Calculated properties

With LDA, we obtain for InAlNSb (space group R3m) (+1% (0001) biaxial strain) an average volume per atom of 21.1 Å³ per atom.